DFT results

We ran DFT-PBEsol on Y4Ga2N (I4/mmm) and found that its crystallographic density Dx is 5.35 g/cc, its energy relative to competing phases is 98 meV/atom and its DOS at the Fermi level is 0.48 per eV per atom.

When Dy2ThGa4 (Immm) is calculated with DFT-r2SCAN, the crystallographic density Dx is 8.59 g/cc, the energy relative to competing phases is -8 meV/atom and the DOS at the Fermi level is 0.57 per eV per atom.

We ran DFT-r2SCAN on CsAu2In5 (Immm) and found that its crystallographic density Dx is 8.45 g/cc, its energy relative to competing phases is 34 meV/atom, its cohesion energy is 2.71 eV atom⁻¹ and its DOS at the Fermi level is 0.32 per eV per atom.

When NiIrCl6 (P-31c) is calculated with r²SCAN+rVV10, the crystallographic density Dx is 4.50 g/cc, the energy relative to competing phases is -27 meV/atom, the cohesion energy is 3.41 eV atom⁻¹ and the DOS at the Fermi level is 0.64 per eV per atom.

Experimentally, Bi2GeTe4 (R-3m) has a density of 7.54 g/cm³ (hexagonal). When Bi2GeTe4 (R-3m) is calculated with r²SCAN+D4, the crystallographic density Dx is 7.24 g/cc and the energy relative to competing phases is 27 meV/atom.

We ran DFT-PBEsol on Zr4AlN2 (Cmcm) and found that its crystallographic density Dx is 6.43 g/cc, its energy relative to competing phases is 44 meV/atom and its DOS at the Fermi level is 0.38 per eV per atom.

When Th3InC2 (P63/mmc) is calculated with DFT-r2SCAN, the crystallographic density Dx is 9.80 g/cc, the energy relative to competing phases is 2 meV/atom, the cohesion energy is 6.34 eV atom⁻¹ and the DOS at the Fermi level is 0.73 per eV per atom.

We ran DFT-r2SCAN on Mg4Ag3Sn (Im-3m) and found that its crystallographic density Dx is 5.82 g/cc, its energy relative to competing phases is 52 meV/atom, its cohesion energy is 2.50 eV atom⁻¹ and its DOS at the Fermi level is 0.26 per eV per atom.

We ran DFT-r2SCAN on AcRh3Sn2 (P6/mmm) and found that its crystallographic density Dx is 10.36 g/cc, its energy relative to competing phases is -36 meV/atom, its cohesion energy is 5.10 eV atom⁻¹ and its DOS at the Fermi level is 0.34 per eV per atom.

When CaSc2S4 (Pnma) is calculated with DFT-r2SCAN, the crystallographic density Dx is 2.95 g/cc, the energy relative to competing phases is -4 meV/atom and the cohesion energy is 5.41 eV atom⁻¹.

When Y2Co2Ga (Immm) (no spin) is calculated with DFT-r2SCAN, the crystallographic density Dx is 6.70 g/cc, the cohesion energy is 4.37 eV atom⁻¹ and the DOS at the Fermi level is 0.897 per eV per atom.

We ran r²SCAN0 on Ba24Sr11ScO36 (Pmm2) and found that its crystallographic density Dx is 5.80 g/cc and its energy relative to competing phases is 44 meV/atom.

In experiments on CoP3 (Im-3), the density is 4.41 g/cm³ (skutterudite, 298 K, X-ray density). When CoP3 (Im-3) is calculated with r²SCAN+rVV10, the crystallographic density Dx is 4.46 g/cc, the cohesion energy is 4.43 eV atom⁻¹ and the DOS at the Fermi level is 0.014 per eV per atom.

Experiment gives CuInTe2 (I-42d) a density of 6.1 g/cm³ (chalcopyrite) and a cohesive energy of 2.78 eV per atom (heat of atomization). When copper indium telluride (I-42d) is calculated with DFT-r2SCAN, the crystallographic density Dx is 5.94 g/cc, the energy relative to competing phases is -34 meV/atom and the cohesion energy is 3.07 eV atom⁻¹.

We ran r²SCAN+U on Fe7Si4O16 (P21/c) and found that its crystallographic density Dx is 4.25 g/cc and its energy relative to competing phases is 19 meV/atom.

We ran DFT-r2SCAN on ilmenite-type TiSnO3 (R-3) and found that its crystallographic density Dx is 4.43 g/cc, its energy relative to competing phases is 11 meV/atom and its cohesion energy is 5.84 eV atom⁻¹.